DFT results

We ran r2SCAN+rVV10 on Sn substituting for As (site 1 of 5) in In4Al3P2As5 (Cm) (1 in 15) and found that its substitution energy is 2.21 eV. We ran DFT-r2SCAN on the In_Ti defect in Pd3Ti2 (C2/m) (site fraction 1/12) and found that its substitution energy is -0.03 eV. We ran r2SCAN+SOC on Zr substituting for Sr in SrPdSn3 (I4mm) (1 in 5) (remark: doubtful: it includes the strain energy of another functional's geometry) and found that its substitution energy is 2.85 eV. When Ir substituting for Pt in LaPtAuGa2 (Cmme) (1 in 6) is calculated with SG4 (remark: doubtful: it includes the strain energy of another functional's geometry), the substitution energy is 0.86 eV. We ran DFT-PBEsol on the Bi_Se defect (site 2 of 2) in CdCu2SSe3Sn (Cm) (site fraction 1/12) and found that its substitution energy is 1.74 eV. When the Sn_In defect (site 2 of 3) in BiIn3Se6 (P2_1/m) (site fraction 1/12) is calculated with SevenNet-0+D3(BJ) (machine-learned potential), the substitution energy is 0.31 eV. When the P_S defect in Al2Cu2STe3 (C2) (site fraction 1/4) is calculated with MACE-MPA-0 (machine-learned potential), the substitution energy is 0.94 eV. We ran DFT-r2SCAN on Cd substituting for In in Zr5InPb3 (P63/mcm) (1 in 4) and found that its substitution energy is 0.45 eV. When the Br_C defect in 211 MAX phase AlCV2 (site fraction 1/8) is calculated with DFT-HSE06 (remark: doubtful: it includes the strain energy of another functional's geometry), the substitution energy is 6.24 eV. When the Ga_Au defect in Au3Cu2Zn3 (P-62m) (site fraction 1/9) is calculated with r2SCAN+SOC (remark: doubtful: the k-mesh, or the interpolation on it, may be too coarse), the substitution energy is 0.33 eV. We ran DFT-PBEsol on the Nb_V defect in wolframite-type InO4V (site fraction 1/4) and found that its substitution energy is -1.43 eV. When the Au_Pd defect in B2 CuPd (site fraction 1/16) is calculated with DFT-HSE06, the substitution energy is -0.08 eV. We ran r2SCAN+rVV10 on Si substituting for Sn (next to 4 Ge) in SnGe (R-3m) (1 in 16) and found that its substitution energy is 0.29 eV. When the Br_P defect in chalcopyrite P2SnZn (I-42d) (site fraction 1/16) is calculated with DFT-HSE06 (remark: doubtful: this method may have relaxed the cell to another structure than the given one), the substitution energy is 1.08 eV. We ran MACE-MPA-0 (machine-learned potential) on the Cu_Co defect in BaCo2P4 (I4/mmm) (site fraction 1/8) and found that its substitution energy is 0.59 eV. When the Y_La defect (site 2 of 2) in Co2La3Ni4 (C2/m) (site fraction 1/9) is calculated with DFT-PBEsol, the substitution energy is -0.27 eV. When Li substituting for Pd (next to 6 Ge, 2 Ni and 2 Pt) in PtPd2Ni5Ge8 (Pm) (1 in 4) is calculated with PET-OMat-S (machine-learned potential), the substitution energy is 0.43 eV. We ran DFT (LDA) on the Pt_Y defect in AlB2-type B2Y (site fraction 1/18) (remark: doubtful: it includes the strain energy of another functional's geometry) and found that its substitution energy is 1.80 eV. When the B_C defect (site 1 of 3) in C3MoNTi3 (R3m) (site fraction 1/12) is calculated with DFT-r2SCAN, the substitution energy is 0.21 eV. We ran DFT-r2SCAN on the Sn_Pb defect (site 3 of 3) in Hf3O12Pb4Ti (Pm) (site fraction 1/8) and found that its substitution energy is 0.35 eV. When the Cd_Ge defect in pyrite-type GeN2 (site fraction 1/8) is calculated with rMS-RPBEl, the substitution energy is 3.72 eV. We ran DFT-HSE06 on the Pb_In defect (6-fold site) in orthorhombic Ba2In2O5 (site fraction 1/8) (remark: doubtful) and found that its substitution energy is 2.51 eV. When the Mo_Ti defect in C6Ti2V3Zr (C2/m) (site fraction 1/4) is calculated with DFT-PBEsol (remark: doubtful: it relaxed to a cell whose proportions differ from the given one's by over 8%), the substitution energy is 1.72 eV. When the Cd_Ag defect in Ag2Al5Sr (Immm) (site fraction 1/8) is calculated with DFT-PBEsol, the substitution energy is 0.69 eV. We ran PET-OMat-S (machine-learned potential) on the Cu_Ge defect in Al4CoGe2Sc2 (I4/mmm) (site fraction 1/8) and found that its substitution energy is 0.84 eV. When Nb substituting for Hf in Ba3ScHf2O9 (P-3m1) (1 in 4) is calculated with PET-OMAD-S (machine-learned potential), the substitution energy is -0.95 eV. We ran MACE-MPA-0+D3(BJ) (machine-learned potential) on the As_S defect (site 1 of 4) in Mo4S4Se3Te (P1) (site fraction 1/8) and found that its substitution energy is 1.43 eV. We ran PET-MAD-S 1.6 (machine-learned potential) on Cl substituting for F (3-fold site) in BaZrF6 (Cmme) (1 in 24) and found that its substitution energy is 2.78 eV. We ran DFT (LDA) on the P_As defect in AsMn2V (Fm-3m) (site fraction 1/8) (remark: doubtful: it includes the strain energy of another functional's geometry) and found that its substitution energy is -1.07 eV. We ran DFT-r2SCAN on the Cl_Te defect (next to 1 Pt and 2 V) in a sheet of PtTe6V2 (site fraction 1/18) and found that its substitution energy is -1.29 eV. We ran DFT-r2SCAN on the Hf_Lu defect in Lu2O7Si2 (C2/m) (site fraction 1/6) (remark: doubtful) and found that its substitution energy is 2.79 eV. We ran TM on Al substituting for Zn in Zr3Pt2PdZn3 (P31m) (1 in 9) (remark: doubtful: it includes the strain energy of another functional's geometry) and found that its substitution energy is -0.65 eV.